First-principles data

Formula & Symmetry & Functional & Shear modulus [GPa] & Young's modulus [GPa] \\
\hline
magnesium metavanadate & P3̄ & r2SCAN meta-GGA & 72 & 182 \\